DFT results

a-SiO2 slab with 4.1 surface OH per nm², inhibitor layer of imidazole (bound by imidazole → imidazole*), supercell area 1.45 nm², surface density 0.7 molecules per nm² | transition-state theory on optB88-vdW//r2SCAN+rVV10 (remark: r2SCAN+rVV10 missed its lab check on layers' densities and losses; one patch of a glass that a learned potential made; the slab has a lower form; this layer may not form) | base-10 logarithm of the rate constant for desorption of the intact molecule in s⁻¹ at 150 °C 0.9 | base-10 logarithm of the rate constant for desorption of the intact molecule in s⁻¹ at 250 °C 4.0 | base-10 logarithm of the rate constant for desorption of the intact molecule in s⁻¹ at 350 °C 6.0 | base-10 logarithm of the rate constant for desorption of the intact molecule in s⁻¹ at 450 °C 7.5
hydrogenated a-SiC containing 42 atom % H (Si40C44H60 supercell), one N2 molecule, bottleneck site of one supercell, within a ring formed by 12 Si and 12 C atoms, centred 1.37 Å from the closest atom of the undistorted network, shortest contact N···H = 2.19 Å | r2SCAN+rVV10 (remark: the glass is a bond-switching model) | length of the jump through the saddle point 4.5 angstrom | max. net displacement of a matrix atom in the diffusion jump 0.5 angstrom | migration energy Em for that individual jump from its shallower side, computed with coarser settings 1.20 eV | migration energy Em for that individual jump from its deeper side, computed with coarser settings 1.88 eV
GaN, layered hexagonal, buckling suppressed by constraint, Lu dopant on 16.7% of cation sites, pinned to the wurtzite polymorph's (0001) surface mesh, biaxial in-plane strain of 0%, cation disorder from a single Ga40Lu8N48 SQS | GGA-PBEsol (remark: the same calculation in HSE06 missed its lab check) | calculated Eg (counting any defect levels) 1.6 eV
ionizing electron–B(SiH3)3 collision producing B(SiH3)2 + SiH3⁺ + 2e in the gas phase | PBE0-D3(BJ)//ωB97X-D3(BJ) (remark: not checked against measurements) | thermochemical threshold Eth(0 K) 11.63 eV
4-layer stack of InSe in AbbA BccB CaaC AbbA stacking, notation starts at the bottom, capitals mark anions, subject to a perpendicular field D/ε0, positive when directed upward, structure kept fixed | r2SCAN+rVV10 (remark: not checked against measurements) | electronic polarizability per area α⊥/ε_0 (from the slope of the potential step versus applied field) 28.88 angstrom
Y dopant on the Al sublattice at the (21-30)-plane 180° domain wall in wurtzite AlN, IDB* inversion domain boundary, kinks every 2½ unit cells, wall step by motion of these kinks, defect charge 0, 1 defect per 123 Å² of wall | PBEsol on r2SCAN+rVV10 geometries (remark: not checked against measurements) | trapping energy of the defect at the domain wall, positive if attractive 0.100 eV | absolute value of the defect energy difference between the two domains 0.000 eV
gas-phase dissociative ionization e⁻ + AlH(OMe) → Al(OMe) + H⁺ + 2 e⁻ | B2GP-PLYP-D3(BJ)//ωB97X-D3(BJ) (remark: not checked against measurements) | thermochemical threshold Eth(0 K) 14.99 eV
hafnium orthosilicate (I4_1/amd), vacancy–P defect pair (V_Hf–P_Si), charge -1, C1 symmetry, local vibrational mode: the highest of 2 found about its light atoms, mainly a stretch of O-P | r²SCAN (remark: further local modes may be missing; may lie within the host's longitudinal optical band) | normalized kinetic energy distribution (KED) weight in the mode for a neighboring O atom 1.50 Å away from the defect's P 0.41 | fraction of the mode's kinetic energy localized on the defect's P atom 0.35 | KE(O)/KE(mode) for O at 1.56 Å from defect P (higher ratio of 2 such atoms) 0.04 | proportion of the vibrational mode's kinetic energy carried by an O neighbour 1.56 Å away from the P of the defect (lesser share of 2 such neighbours) 0.03 | inclination to the c axis of the motion of the phosphorus atom in the defect 34 °
wurtzite AlN with Zn on 16.7% of the cation sites and Zr on 16.7% of the cation sites, (0001) film at -2% biaxial strain, one quasi-random Al32Zn8Zr8N48 cell | GGA-PBEsol (remark: not checked against measurements) | static dielectric constant in the c-plane, strain-clamped 10.60 | κ33 (static, fixed strain) 13.93
amorphous oxide of In and Ga in the atomic ratio 3:1, nearest metal to an H on metal at an O vacancy holding one H (charge +1) | LAK on r2SCAN geometries (remark: such values missed their lab check, which had only other elements; a learned potential made the glass; some sites include a lasting rearrangement of the glass) | absolute value of C_Q(¹¹⁵In), averaged over 5 In-occupied sites 259 MHz | min. absolute ¹¹⁵In QCC (C_Q, 5 In sites) 120 MHz | ¹¹⁵In quadrupole coupling e²qQ/h (C_Q), largest magnitude among 5 sites occupied by In 508 MHz | 1σ dispersion in the magnitude of C_Q (e²qQ/h) for ¹¹⁵In over 5 indium sites 147 MHz
an isolated pair of neutral La and Pt atoms, lowest electronic state found, the interaction energy over the bare nuclei's repulsion | scalar-relativistic r2SCAN (remark: not checked against measurements) | screening function at an interatomic distance of 0.4 Å 0.0573 | screening function at an interatomic distance of 0.45 Å 0.0450 | screening function at an interatomic distance of 0.5 Å 0.0361 | screening function at an interatomic distance of 0.6 Å 0.0239 | screening function at an interatomic distance of 0.7 Å 0.0159 | screening function at an interatomic distance of 0.8 Å 0.0109
polar o-HfO2 with 3.12% of the cations replaced by Sr and 1.56% of the O sites left vacant as compensation, Hf31SrO63 SQS (one configuration), (001) film strained biaxially by 0%, collective polarization reversal, o-t-o path | r2SCAN+rVV10 (remark: the tetragonal structure is distorted) | average volume per cation in the transition-state structure 33.44 Å³ | calculated Eg (at the transition state) 4.6 eV
the aqueous cleavage of the W-O bond of WO2(OH)-OWO2OH (a cluster model of WO3) by OH⁻, 2 further explicit waters, etchant at 1 mol/L, hydrolysis | PBE0-D3(BJ)/SMD//B3LYP-D4 (remark: this method missed its lab check; includes the metal's uptake of water; the metal may hold too few waters; forms with a further bridge, which can be much lower, were left out) | ΔGRC relative to isolated reactants (T = 25 °C) -117.0 kJ mol⁻¹ | ΔG(separated reactants → TS) at 25 °C for W–O rupture -93.7 kJ mol⁻¹ | ΔGPC relative to isolated reactants (T = 25 °C) -107.2 kJ mol⁻¹
H-terminated Ge(110) (one H per surface Ge atom), etch step (*Ge)(*GeH)2GeF + HCl(g) → (*Ge)(*GeH)GeClF + *GeH2 (HCl breaking the Ge-Ge chain bond), lateral cell size: 1.36 nm² | r2SCAN+rVV10 (remark: its k-points omit Γ, so the gap may be too wide) | vacuum-aligned HOMO level of the starting slab -5.18 eV | pre-reaction lowest unoccupied energy level of the slab with respect to vacuum -3.05 eV
gas-phase dissociation c-C3F6 → C3F5 (SMILES F[C]1C(F)(F)C1(F)F) + F, parent molecule: hexafluorocyclopropane | r2SCAN-D4//ωB97X-D3(BJ) (remark: not checked against measurements) | BDE at 0 K 4.82 eV
H-terminated Si(111) (one H per surface Si atom), ordered monolayer of the alkyne C6H10 (Si-H* + R-C≡CH → Si-CH=CHR*, R = butyl), grafting density 5.21 molecules/nm², 2 per simulation cell | rev-vdW-DF2 (remark: this kind of calculation missed its lab check; such changes were mostly too negative) | work function shift relative to the uncoated surface, from the vacuum potential step in the absence of band bending -1.14 eV
hexagonal wurtzite Al0.67Sc0.33N(0001) slab between the Zr-terminated (111) surfaces of two ZrN electrodes shorted together, 8 cation layers thick, ordered alloy with minority cations in zigzag chains, rock-salt ZrN strained to match the film, abrupt interfaces, single domain | TASK on r2SCAN+rVV10 geometries (remark: the same calculation in r2SCAN+rVV10 missed its lab check; includes any change in the interface's bonding) | change in electron barrier height on polarisation reversal (pointing away from the electrode minus towards it) 0.43 eV
reduced-density amorphous InGaZnO4 (ρ = 4.75 g cm⁻³), Zn atom (bonded to 4 O; 3.94 Å from the defect) at an O vacancy holding one H (charge -1; as H on metal; the missing O was bonded to 2 In and 1 Ga; nearest metals Ga at 1.7 Å, In at 2.6 Å, Ga at 3.2 Å, Zn at 3.3 Å and In at 3.5 Å) | r²SCAN (remark: not checked against measurements; a learned potential made the glass; it may ionize in a larger cell; metals trap two of the electrons, and in HSE06 such forms are almost never as stable as charge +1; without the cell's charged background, about 0.2 eV higher per unit of positive charge; with the core hole its sign may differ) | Zn 1s binding energy shift in the initial-state approximation, relative to the Zn mean in the pristine film 0.27 eV | initial-state ΔBE(Zn 1s) vs. the same atom without the defect -0.07 eV
amorphous Ga2O3, O atom (bonded to 3 Ga; 3.83 Å from the defect) at interstitial H (charge -1; as H on metal; nearest metals Ga at 1.6 Å, Ga at 2.0 Å, Ga at 2.7 Å, Ga at 2.8 Å and Ga at 3.2 Å) | HSE06 on r2SCAN geometries (remark: such values missed their lab check; a learned potential made the glass; usually not the lowest form at this charge) | C_Q(¹⁷O) 5.81 MHz
Zr–O bond cleavage in Zr(OH)3-OZr(OH)3 (a cluster model of ZrO2) by HF2⁻ in aqueous solution, pathway with the entering group first bound to the metal, at 1 M etchant with 3 more explicit waters | ωB97M-V/SMD//B3LYP-D4 (remark: this method missed its lab check; includes the metal's uptake of water; the metal may hold too few waters; forms with a further bridge, which can be much lower, were left out) | IM3 free energy (ΔG) measured from the separate reactants at 25 °C with a new group other than water attached to the metal before bond cleavage -123.7 kJ mol⁻¹ | ΔG‡ of TS4 measured from the separated reactants at 25 °C (step with 2 H transfers) -79.1 kJ mol⁻¹ | Gibbs energy of the fourth intermediate relative to the separated reactants (with the bond whole and a new group other than water on the metal, 25 °C) -89.0 kJ/mol | relative free energy ΔG of the Zr–O bond-breaking transition state TS5 at 25 °C (separated reactants taken as zero) -72.2 kJ mol⁻¹ | ΔGPC relative to isolated reactants (T = 25 °C) -104.8 kJ mol⁻¹
gaseous Mo(NtBu)(OH)⁻, triplet, anion of: (tert-butylimido)(hydroxo)molybdenum | ωB97X-D3(BJ) | distance between Mo and N 1.745 angstrom | distance between Mo and O 1.955 angstrom | angle subtended at Mo by N and O 164 °
Mo(110) with one threefold-site O atom per two top-layer Mo atoms (2×1 periodicity), C atom (in C6H13S; bonded to 3 H and C) of reacted HexSH (split into C6H13S (on Mo) and H (on Mo)), surface coverage 0.89 nm⁻² | PBEsol ΔSCF on r2SCAN+rVV10 geometries (remark: its lab check passed, but had no case like this; other products may be lower; the hole is probably overscreened in this small cell) | carbon 1s electron binding energy below the Fermi level after calibration against a single experimental peak 284.41 eV
the gas-phase reaction InMe2(iBu) → InMe2 + iBu | a collision-limit estimate on ωB97M-V//PBE0-D3(BJ) (remark: not checked against measurements) | maximum possible log10 k∞ at 200 °C, k∞ in s⁻¹ -8.5 | maximum possible log10 k∞ at 300 °C, k∞ in s⁻¹ -3.5 | maximum possible log10 k∞ at 400 °C, k∞ in s⁻¹ 0.0
clean GaN(000-1)-2×2 with Ga adatoms, reaction GaCH3(g) → GaCH3* (adsorption of a growth species), 1.05 nm² cell | r2SCAN+rVV10 (remark: not checked against measurements; a bond of the slab itself opens; includes a rearrangement of the surface) | reaction energy for adsorption (negative if exothermic) -3.46 eV
amorphous indium gallium zinc oxide with an atomic ratio of In:Ga:Zn = 4:2:3, O atom (bonded to 2 In, 1 Ga and 1 Zn; 2.93 Å from the defect) at an O vacancy holding two H (charge 0; as two H on metals; the missing O was bonded to 3 In; nearest metals In at 1.9 Å, In at 2.2 Å, In at 2.3 Å, Zn at 2.9 Å and Zn at 3.2 Å) | LAK on r2SCAN geometries (remark: such values missed their lab check; a learned potential made the glass) | C_Q(¹⁷O) 2.43 MHz
gaseous MoCl2(CO)2⁺, doublet, cation of: dicarbonyldichloromolybdenum | ωB97X-D3(BJ) | net Hirshfeld charge on the Mo atom 0.67 e | charge on each chlorine atom by Hirshfeld partitioning -0.01 e | Hirshfeld charge per carbonyl ligand 0.18 e | integrated spin density on the Mo atom (Hirshfeld partitioning) 0.70 | Hirshfeld Nα − Nβ for each Cl atom 0.11 | Hirshfeld spin population on each CO ligand 0.04
Pca21 ZrO2(001) capacitor with VO2-terminated SrVO3(001) electrodes under short-circuit boundary conditions, 8 cation planes thick, cubic perovskite SrVO3 strained to fit the film, abrupt single-domain model, polarization counted from cubic fluorite | r2SCAN+rVV10 (remark: not checked against measurements) | min. principal electrode strain for lattice matching to the film (tensile > 0) -6.3 % | maximum principal strain of the electrode matched to the film (tensile positive) -2.5 %
Si dangling bond with two C back-bonds and one N back-bond near the nitridated SiO$_2$/4H-SiC(11$\bar{2}$0) interface, 0.6 Å into the 4H-SiC from interface 1, total charge 0, reaction: Si• + HF → Si-F + H | r2SCAN + harmonic transition-state theory (remark: one path at one site in one model; only H's modes are counted; no tunnelling; not checked against measurements) | factor by which the forward reaction is faster with hydrogen than with deuterium at 125 °C 4.9 | factor by which the forward reaction is faster with hydrogen than with deuterium at 400 °C 2.7
gas-phase reaction ZnH(OH) → Zn + H2O | transition-state theory on ωB97M(2)//PBE0-D3(BJ) (remark: not checked against measurements; the program warned about an electronic state) | log10(k∞/s⁻¹) at 200 °C -17.6 | log10(k∞/s⁻¹) at 300 °C -12.1 | log10(k∞/s⁻¹) at 400 °C -8.2
bixbyite In2O3 (Ia-3), Fe on In's site, on the In site with 6 O neighbours at a mean 2.18 Å, net spin 3 μB at charge +2 and 4 μB at charge +1, in a metastable form at charge +1 | HISS (remark: a lower electronic state was found; the host also self-traps holes; such values missed their lab check) | E_abs for hole photoemission to the valence band from q = +2 (vertical) 1.63 eV
tetragonal (P42/nmc) ZrO2 co-doped with 12.5 at.% Sc and 12.5 at.% Ta (cation basis), zero stress, one Zr24Sc4Ta4O64 special quasirandom structure (SQS) | LDA (remark: not checked against measurements) | average ion-clamped dielectric constant ε∞ 5.61
ionizing electron–RuI(CO) collision producing RuI + CO⁺ + 2e in the gas phase | PBE0-D3(BJ)//ωB97X-D3(BJ) (remark: not checked against measurements; a ground state's spin is unsure) | thermochemical threshold Eth(0 K) 16.03 eV